Hf₄Ni₄Si₃Ge [P4̄3m, no. 215], neutral Ni_Hf (site 1 of 2), 24-atom simulation cell by PBE → mean outward shift of the defect site's first shell of neighbours -0.081 Å, largest shift of a host atom 0.081 Å
Mg₃Zn₂O₅ [R3̄m, no. 166], neutral Va_Mg (site 2 of 2), 40-atom simulation cell by PBEsol → mean outward shift of the defect site's first shell of neighbours 0.131 Å, largest shift of a host atom 0.159 Å